DFT results

According to PBE0-D3(BJ)//ωB97X-D3(BJ), the gas-phase dissociative ionization e⁻ + Rh(MeCp)(CO) → Rh(CO)⁺ + MeCp + 2 e⁻ (remark: not checked against measurements; a ground state's spin is unsure) has a thermodynamic energy threshold E_thr at 0 K of 10.69 eV. According to r²SCAN-D4//ωB97X-D3(BJ), the formation of the SiF₂Cl⁺/H⁻ ion pair in electron collisions with free SiHF₂Cl molecules (remark: not checked against measurements) has a thermodynamic energy threshold E_thr at 0 K of 11.93 eV. According to B2GP-PLYP-D3(BJ)//ωB97X-D3(BJ), the gas-phase ion-pair formation e⁻ + AcOH → OAc⁺ (rearranged) + H⁻ + e⁻ (parent molecule: acetic acid) (remark: not checked against measurements) has a thermodynamic energy threshold E_thr at 0 K of 11.63 eV. At the PBE0-D3(BJ)//ωB97X-D3(BJ) level, the gas-phase dissociative ionization e⁻ + 1,3-C4H6 → CH2CHCCH2⁺ + H + 2 e⁻ (parent molecule: 1,3-butadiene) shows a thermodynamic energy threshold E_thr at 0 K of 11.62 eV. According to B2GP-PLYP-D3(BJ)//ωB97X-D3(BJ), the gas-phase dissociative electron attachment e⁻ + WOS2 → WS2⁻ + O (remark: not checked against measurements) has a thermodynamic energy threshold E_thr at 0 K of 4.50 eV. According to PBE0-D3(BJ)//ωB97X-D3(BJ), the gas-phase dissociative electron attachment e⁻ + LaO → La + O⁻ (remark: not checked against measurements; includes a large, rough spin-orbit shift; an atom's spin-orbit lowering may be too small) has a thermodynamic energy threshold E_thr at 0 K of 6.31 eV. At the PBE0-D3(BJ)//ωB97X-D3(BJ) level, the gas-phase dissociative ionization e⁻ + GeF2(OH)2 → GeF(OH)2 + F⁺ + 2 e⁻ (remark: not checked against measurements) shows a thermodynamic energy threshold E_thr at 0 K of 22.65 eV. At the PBE0-D3(BJ)//ωB97X-D3(BJ) level, the gas-phase dissociative ionization e⁻ + GaMe2(nBu) → GaMe2⁺ + nBu + 2 e⁻ (remark: not checked against measurements) shows a thermodynamic energy threshold E_thr at 0 K of 8.85 eV. At the B2GP-PLYP-D3(BJ)//ωB97X-D3(BJ) level, the gas-phase dissociative ionization e⁻ + NiCpH → NiCp + H⁺ + 2 e⁻ (remark: not checked against measurements) shows a thermodynamic energy threshold E_thr at 0 K of 15.76 eV. According to CCSD(T)//ωB97X-D3(BJ), the gas-phase electron-impact dissociative ionization e + MoF₂Cl₂ → MoF₂Cl⁺ + Cl + 2e (remark: not checked against measurements) has a thermodynamic energy threshold E_thr at 0 K of 12.51 eV. At the ωB97M-V//ωB97X-D3(BJ) level, the gas-phase electron-impact dissociative ionization e + BaI₂ → BaI⁺ + I + 2e (remark: not checked against measurements) shows a thermodynamic energy threshold E_thr at 0 K of 8.77 eV. At the B2GP-PLYP-D3(BJ)//ωB97X-D3(BJ) level, the gas-phase ion-pair formation e⁻ + AlBr3(thf) → AlBr2(thf)⁺ + Br⁻ + e⁻ (thf: tetrahydrofuran) (remark: not checked against measurements) shows a thermodynamic energy threshold E_thr at 0 K of 6.89 eV. According to B2GP-PLYP-D3(BJ)//ωB97X-D3(BJ), the gas-phase ion-pair formation e⁻ + HfCpH3 → HfH3⁺ + Cp⁻ + e⁻ (remark: not checked against measurements) has a thermodynamic energy threshold E_thr at 0 K of 10.59 eV. According to r²SCAN-D4//ωB97X-D3(BJ), the H-loss channel forming SnCl⁻ in DEA to gaseous SnHCl (remark: not checked against measurements) has a thermodynamic energy threshold E_thr at 0 K of 1.01 eV. At the CCSD(T)//ωB97X-D3(BJ) level, the O-loss channel forming LuCl⁻ in DEA to gaseous LuOCl (remark: not checked against measurements) shows a thermodynamic energy threshold E_thr at 0 K of 5.06 eV. At the ωB97M-V//ωB97X-D3(BJ) level, the CHFI + Br⁻ channel of DEA to gaseous CHFBrI (remark: not checked against measurements) shows a thermodynamic energy threshold E_thr at 0 K of -0.53 eV. According to B2GP-PLYP-D3(BJ)//ωB97X-D3(BJ), the gas-phase electron-impact dissociative ionization e + IrOI → IrO⁺ + I + 2e (remark: not checked against measurements; a ground state's spin is unsure) has a thermodynamic energy threshold E_thr at 0 K of 12.35 eV. At the PBE0-D3(BJ)//ωB97X-D3(BJ) level, the gas-phase dissociative ionization e⁻ + Bi(OtBu)3 → Bi(OtBu)2 + OtBu⁺ (rearranged) + 2 e⁻ (remark: not checked against measurements) shows a thermodynamic energy threshold E_thr at 0 K of 8.61 eV. According to PBE0-D3(BJ)//ωB97X-D3(BJ), the gas-phase dissociative ionization e⁻ + c-C3H6 → C3H5 (SMILES [CH]1CC1) + H⁺ + 2 e⁻ (parent molecule: cyclopropane) has a thermodynamic energy threshold E_thr at 0 K of 18.08 eV. According to r²SCAN-D4//ωB97X-D3(BJ), H⁺ fragment ion production via e⁻ + CrO₂H₂ → CrO₂H + H⁺ + 2e⁻ in the gas phase (remark: not checked against measurements; the double hybrid and the other functionals disagree) has a thermodynamic energy threshold E_thr at 0 K of 15.95 eV. At the r²SCAN-D4//ωB97X-D3(BJ) level, the gas-phase dissociative electron attachment e⁻ + MnMe(CO)4 → Mn(CO)4 + CH3⁻ (remark: not checked against measurements; a ground state's spin is unsure) shows a thermodynamic energy threshold E_thr at 0 K of 2.18 eV. At the B2GP-PLYP-D3(BJ)//ωB97X-D3(BJ) level, the CHF₂CH + H⁻ channel of DEA to gaseous CHF₂CH₂ (parent molecule: 2,2-difluoroethyl radical) (remark: not checked against measurements) shows a thermodynamic energy threshold E_thr at 0 K of 4.18 eV. According to r²SCAN-D4//ωB97X-D3(BJ), the gas-phase ion-pair formation e⁻ + ZrMeCl3 → ZrMeCl2⁺ + Cl⁻ + e⁻ (remark: not checked against measurements) has a thermodynamic energy threshold E_thr at 0 K of 8.80 eV. According to B2GP-PLYP-D3(BJ)//ωB97X-D3(BJ), the gas-phase dissociative electron attachment e⁻ + AsH2(OMe) → AsH(OMe)⁻ + H (remark: not checked against measurements) has a thermodynamic energy threshold E_thr at 0 K of 1.93 eV. At the CCSD(T)//ωB97X-D3(BJ) level, the gas-phase dissociative electron attachment e⁻ + SeMeCl → SeCl⁻ + CH3 (remark: not checked against measurements) shows a thermodynamic energy threshold E_thr at 0 K of 0.16 eV. According to B2GP-PLYP-D3(BJ)//ωB97X-D3(BJ), the gas-phase ion-pair formation e⁻ + HfCl2I → HfCl2⁺ + I⁻ + e⁻ (remark: not checked against measurements) has a thermodynamic energy threshold E_thr at 0 K of 8.34 eV. At the r²SCAN-D4//ωB97X-D3(BJ) level, the gas-phase dissociative electron attachment e⁻ + AcOEt → OAc⁻ + C2H5 (parent molecule: ethyl acetate) (remark: not checked against measurements) shows a thermodynamic energy threshold E_thr at 0 K of 0.38 eV. According to ωB97M-V//ωB97X-D3(BJ), the gas-phase ion-pair formation e⁻ + ZnMe(dmp) → Zn(dmp)⁺ + CH3⁻ + e⁻ (dmp: 3-dimethylaminopropyl) (remark: not checked against measurements) has a thermodynamic energy threshold E_thr at 0 K of 8.80 eV. According to B2GP-PLYP-D3(BJ)//ωB97X-D3(BJ), the gas-phase electron-impact dissociative ionization e + BF₂I → BFI⁺ + F + 2e (remark: not checked against measurements) has a thermodynamic energy threshold E_thr at 0 K of 14.41 eV. According to PBE0-D3(BJ)//ωB97X-D3(BJ), the gas-phase ion-pair formation e⁻ + IrOF2 → IrOF⁺ + F⁻ + e⁻ (remark: not checked against measurements) has a thermodynamic energy threshold E_thr at 0 K of 10.67 eV. According to ωB97M-V//ωB97X-D3(BJ), the gas-phase dissociative ionization e⁻ + Ta(OEt)5 → Ta(OEt)4⁺ + OEt + 2 e⁻ (remark: not checked against measurements; a structure keeps a stray imaginary mode) has a thermodynamic energy threshold E_thr at 0 K of 8.75 eV. At the PBE0-D3(BJ)//ωB97X-D3(BJ) level, the gas-phase ion-pair formation e⁻ + TiF(OH) → Ti(OH)⁺ + F⁻ + e⁻ (remark: not checked against measurements; an electronic state is unsure) shows a thermodynamic energy threshold E_thr at 0 K of 9.65 eV.